{"formula": "BiRbK2F6", "sg": "R3", "xc": "r²SCAN+D3(BJ)-ATM", "theoretical E_gap [eV]": 5.3}
{"formula": "Fe3NiB2", "sg": "Fmm2", "xc": "DFT-PBEsol", "K0 [GPa]": 260}